Compound & Space group & Case & Functional & Remark & Result \\
\hline
interstitial H near the interfaces of the ZrO$_2$/SiO$_2$ stack on Si(001) & - & 1.0 Å into the Si from interface 1, the upper (001) face of Si against SiO2, bonded to 2 Si at charge +1, bonded to 1 Zr at charge -1 & HSE & one site in one model; a lower state of another sort isn't counted; its depth differs with its charge; this method missed its lab check & effective electron correlation energy, U_eff, of the defect in charge state 0 -1.94 eV \\
amorphous gallium zinc oxide (Ga:Zn = 1:1) with self-trapped holes forming a peroxide defect of charge +2 & - & on atoms within a few Å of an O site at the VBM, initial O–Zn bond lengths 1.90, 1.91 and 1.93 Å & HSE06 (relaxed in HSE06) & a learned potential made the glass; not checked against measurements, and a related check on crystals missed; one site in one model & effective correlation energy U_eff -0.44 eV \\
amorphous SiOCN with 11% H (modelled as Si40O40N18C10H14) & - & one H2 molecule, at one cell's bottleneck, in a ring of 8 Si, 1 C, 2 N and 5 O atoms, centred 2.15 Å from the nearest atom of the undisturbed glass, closest contact H to H 2.09 Å & r²SCAN on r²SCAN+rVV10 geometries & not checked against measurements; the glass is a bond-switching model; the top is approximate, as no saddle converged & permeation energy barrier ΔE$_{perm}$ (top of the easiest pathway through the glass, with the free gas as zero) 0.15 eV; migration barrier from the lowest-energy site to the highest saddle point on the most favorable path through the glass 0.19 eV \\
amorphous InGaZnO4 & - & In atom (neighbours O at 2.04, 2.04, 2.12 and 2.13 Å; nearest metal Zn at 3.08 Å; 2.44 Å from the defect) at an O vacancy (charge +1; the missing O was bonded to 2 In, 1 Ga and 1 Zn; nearest metals Zn at 2.2 Å, In at 2.2 Å, In at 2.4 Å, Ga at 2.8 Å and Zn at 3.2 Å) & r²SCAN & not checked against measurements; a learned potential made the glass; it may ionize in a larger cell; this method's Ga and In couplings were 30 to 70% too small in two measured radicals; the isotropic part lacks core polarization; this form is never the stable one in HSE06 & ¹¹⁵In Fermi contact hyperfine coupling 363 MHz; ¹¹⁵In HFCC (smallest-magnitude principal component) 352 MHz; principal value of A(¹¹⁵In) with the second-largest magnitude 355 MHz; ¹¹⁵In hyperfine interaction along the principal axis of strongest coupling 384 MHz \\
amorphous In-Zn oxide (In:Zn = 1:3) & - & Zn atom (bonded to 4 O; 3.00 Å from the defect) at interstitial H (charge -1; as H on metal; nearest metals Zn at 1.6 Å, Zn at 1.9 Å, In at 2.7 Å, Zn at 2.9 Å and Zn at 2.9 Å) & r²SCAN & such values missed their lab check; a learned potential made the glass; usually not the lowest form at this charge; includes a lasting rearrangement of the glass & ⁶⁷Zn quadrupole coupling C_Q (eQV_zz/h) -13.9 MHz; asymmetry η$_Q$ of the quadrupole coupling tensor 0.55 \\
isolated neutral Cl–Lu diatomic system & - & lowest-energy electronic solution found, head-on encounter, energy as E$_{CM}$ & scalar-relativistic CCSD(T) & not checked against measurements; less sure, as one determinant describes the pair poorly & minimum interatomic separation R$_{min}$ in a collision at 100 eV 1.056 Å \\
cubic Al$_3$Sc (scandium trialuminide) & Pm$\bar{3}$m, #221 & randomly placed interstitial H atoms, defect-to-lattice-site ratio 2.9:100, initialized at the site selected by a machine-learned force field, phonons excluded, orientational average & LDA + Kubo-Greenwood on PBEsol geometries & not checked against measurements; the interstitials may not be on their most stable site; another site could change it twofold or more & ρ$_0$ 10.2 μΩ cm; residual resistivity per unit defect concentration 3.5 μΩ cm per % of sites \\
aqueous conversion of [In(CH3N5)(OH)2(H2O)3]⁺ (distorted octahedral, singlet, ligand bound by 1 ring N, protonated at ring N) to [In(CH2N5)(OH)(H2O)4]⁺ (octahedral, singlet, ligand bound by 1 ring N) & - & balanced by liquid water; ligand, in any protonation state: 5-aminotetrazolate & PBE0-D3(BJ)/SMD//B3LYP-D4 with no outer waters & not checked against measurements & standard-state Gibbs free energy change (25 °C) 3.6 kJ mol⁻¹ \\
an O vacancy near the interface of amorphous SiO2 on amorphous InGaZnO4 (model 2) & - & 0.5 Å into the amorphous SiO2 from interface 2, total charge +1, reaction: H in the O vacancy → the vacancy + H on a nearby anion & HISS + transition-state theory with a kT/h prefactor & one path at one site in one model; the products have a lower arrangement; the end differs between HSE06 and r2SCAN; not checked against measurements & log10(k$_{reverse}$ [s⁻¹]) at 125 °C, incl. ZPE 3.0; log10(k$_{reverse}$ [s⁻¹]) at 400 °C, incl. ZPE 7.3 \\
amorphous mixed oxide of indium, gallium and zinc in the atomic proportions 1:1:4 & - & Zn atom (bonded to 4 O; 3.23 Å from the defect) at interstitial H (charge +1; as a hydroxyl; nearest metals Ga at 2.5 Å, Zn at 2.5 Å, Zn at 2.6 Å, Zn at 2.7 Å and In at 2.8 Å) & r²SCAN & such values missed their lab check; a learned potential made the glass & ⁶⁷Zn quadrupole coupling C_Q (eQV_zz/h) -20.9 MHz; asymmetry η$_Q$ of the quadrupole coupling tensor 0.73 \\
InMe3 adsorbed on Si0.5Ge0.5(100), with OH on each dimer's Si and H on its Ge, on alternate sides of the row & - & coverage 0.82 × 10¹⁴ cm⁻², molecular state & rev-vdW-DF2//r²SCAN+rVV10 & not checked against measurements; one random arrangement of the alloy; at best metastable, as a reacted form is lower in r2SCAN+rVV10 & adsorption energy (negative if bound) -0.90 eV \\
GaN (wurtzite), Er content 25% of cation sites & - & zero stress, single Ga$_{36}$Er$_{12}$N$_{48}$ SQS, lowest-energy unconstrained switching path found, 48 f.u. reversed & r²SCAN+rVV10 & 4f levels left out & volume per cation site (TS) 25.70 Å3; c/a ratio at the transition state 1.577; theoretical band gap (at the transition state) 1.97 eV \\
β-Si$_3$N$_4$(0001) with 6.0 OH/nm² and 6.0 NH/nm² & - & reaction O-[C3H9Si]* + MoCl5 → O-MoCl4* + [C3H9Si]Cl at a full inhibitor layer of (dimethylamino)trimethylsilane (bound by SiMe3(NMe2) + H* → SiC3H9* + C2H7N; 2.0 per nm²), less one molecule per cell,, surface cell area 1.50 nm² & HSE06-D3(BJ)//r²SCAN+rVV10 & not checked against measurements; an unconfirmed saddle; its electronic state is in doubt; the slab has a lower form & apparent barrier (transition state vs. separated reactants) 2.20 eV; activation energy from the adsorbed state 3.66 eV \\
wurtzite aluminum nitride & P6$_3$mc, #186 & Sb replacing Al, 1×10²⁰ cm⁻³ of defects in the -2 charge state, neglecting phonon-carrier scattering & r²SCAN + T-matrix and Boltzmann transport & this method missed its lab check on dopants that give free carriers; the defect's scattering is probably a little low & lattice thermal conductivity perpendicular to the c axis at 300 K 79.0 W m-1 K-1; lattice contribution to the thermal conductivity in the c direction at 300 K 86.7 W m-1 K-1 \\
CH$_3$CCH adsorbate on Al$_3$Ti(110), Al-terminated & - & - & detailed balance with unit sticking on rev-vdW-DF2 & this method missed its lab check on binding energies & common logarithm of the desorption rate coefficient k$_{des}$ in s⁻¹ at 200 °C -4.1; common logarithm of the desorption rate coefficient k$_{des}$ in s⁻¹ at 300 °C -0.3; common logarithm of the desorption rate coefficient k$_{des}$ in s⁻¹ at 400 °C 2.3 \\
the gas-phase dissociation Pd(allyl)(NH2) → Pd(allyl) + NH2 & - & - & ωB97M-V//ωB97X-D3(BJ) & not checked against measurements; unsure, as CCSD(T) disagrees & bond dissociation energy at 0 K 2.73 eV \\
isolated neutral C–Re diatomic system & - & lowest-energy electronic solution found, head-on encounter, energy as E$_{CM}$ & scalar-relativistic CCSD(T) & not checked against measurements & minimum interatomic separation R$_{min}$ in a collision at 300 eV 0.641 Å; minimum interatomic separation R$_{min}$ in a collision at 1000 eV 0.4406 Å; minimum interatomic separation R$_{min}$ in a collision at 3000 eV 0.2932 Å \\
gas-phase dissociative ionization e⁻ + HfCp2Cl → HfCpCl⁺ + Cp + 2 e⁻ & - & - & ωB97M-V//ωB97X-D3(BJ) & not checked against measurements & thermochemical reaction threshold ΔE(0 K) 11.08 eV \\
rutile tin dioxide & P4$_2$/mnm, #136 & Ga replacing Sn & DD-RSH-CAM & the host's gap may be too wide; this method missed its lab check & (0/-) charge transition level above the VBM 1.97 eV; (0/-) charge transition level below the CBM 2.17 eV \\
fluorine substituting for oxygen in amorphous indium gallium zinc oxide (In:Ga:Zn = 10:1:1) & - & site-averaged & DD-PBE0 & a learned potential made the glass; not checked against measurements; some sites trap no further electrons; some of its traps are shallow in r2SCAN, and may ionise in a larger cell & (+/-) charge transition level below the CBM -0.82 eV \\
bare, unpassivated (110) RuAl & - & surface Ru atom (bonded to 6 Al and 4 Ru, and to Br of the adsorbate; 0.1 Å above the adsorbate-free surface's top heavy atom; one of 2 alike) beside adsorbed atomic Br, 1.00 nm⁻² coverage & RPBE ΔSCF on r²SCAN+rVV10 geometries & its lab check passed, but had no case like this & Ru 3d5/2 relative binding energy (substrate line set to zero) 0.05 eV \\
clean Mo(100) surface after uptake of 1.3 S atoms/nm² & - & 0.79 nm² supercell & r²SCAN+rVV10 & a rebuilt layer, which a real surface needn't reach; r2SCAN+rVV10's magnetism here may be an artefact & mean Bader charge of added S bonded to 5 Mo -1.05 e; mean S-Mo bond distance for added S coordinated to 5 Mo 2.546 Å \\
Si dangling bond back-bonded to two Si and one O near the HfSiO$_4$/Si(001) interface & - & 0.6 Å into the Si from interface 2, the lower (001) face of Si against HfSiO4, total charge 0, reaction: Si• + H2O → Si-OH + H & HISS & one path at one site in one model; the bonds that change differ from those named; the released atom ends up bonded, not free; the products have a lower arrangement; not checked against measurements & backward barrier 0.86 eV \\
an O vacancy in amorphous In-Zn oxide (In:Zn = 1:2) & - & Fermi level at the conduction band minimum, against ½O2 & r²SCAN & a learned potential made the glass; not checked against measurements; some of its traps are shallow in r2SCAN, and may ionise in a larger cell & formation energy spread (1σ) over sites at charge 0 0.33 eV \\
SiHF* dissociation to SiF* + H* over the Ru/Si-terminated CsCl-type RuSi(110) slab & - & - & RPBE//rev-vdW-DF2 & not checked against measurements & reaction energy for separately adsorbed reactants and products 0.06 eV \\
gaseous MoF3Cl2⁺ & - & cation of: dichlorotrifluoromolybdenum & ωB97M-V//ωB97X-D3(BJ) & - & spin multiplicity of the lowest electronic state 1 \\
amorphous mixed oxide of indium, gallium and zinc in the atomic proportions 2:1:1 & - & O atom (bonded to 2 In, 1 Ga and 1 Zn; 3.85 Å from the defect) at interstitial H (charge -1; as H on metal; nearest metals In at 1.8 Å, Ga at 2.4 Å, In at 2.6 Å, In at 3.2 Å and Zn at 3.4 Å) & HSE06 on r²SCAN geometries & such values missed their lab check; a learned potential made the glass; usually not the lowest form at this charge; includes a lasting rearrangement of the glass & electric quadrupole coupling constant C_Q of the O-17 nucleus 1.95 MHz \\
Si(100)-(2×1), with one Cl on each dimer atom & - & O atom (in O4Ru; bonded to Ru, and to 2 Si of the surface; O-Ru 2.26 Å, O-surface Si 1.65 to 1.72 Å; one of 2 alike) of reacted RuO4 (split into Ru (on Si) and 4 × O (on Si)), coverage 0.85 per nm² & r²SCAN on r²SCAN+rVV10 geometries & other products may be lower; less sure, as electrons probably drifted into a level that the hole pulls down & QTAIM charge of O in the presence of the core hole, including the hole's charge -0.97 e; change in adsorbate Bader electron population from the ground state to the core-hole state (overestimates electron transfer) 0.44 \\
HNMe2 adsorbed on bare MgO(100) & - & coverage 0.71 × 10¹⁴ cm⁻², molecular state & RPBE-D3//r²SCAN+rVV10 & - & adsorption energy (negative if bound) -0.88 eV \\
NiCl⁺ + NH$_2$ + 2e⁻ channel in electron ionization of gas-phase NiCl(NH$_2$) & - & - & r²SCAN-D4//ωB97X-D3(BJ) & not checked against measurements & thermochemical reaction threshold ΔE(0 K) 12.26 eV \\
gas-phase DEA reaction InCl$_3$(AsH$_3$) + e⁻ → InCl$_2$(AsH$_3$)⁻ + Cl & - & - & ωB97M-V//ωB97X-D3(BJ) & not checked against measurements & thermochemical reaction threshold ΔE(0 K) 0.76 eV \\
product complex of the gas-phase silylation TiCpCl3 + SiH4 → Ti(SiH3)Cl3 + CpH & - & singlet state & ωB97M-V//ωB97X-D3(BJ) & not checked against measurements & H − H(separated reactants) at 298 K 148.5 kJ mol⁻¹ \\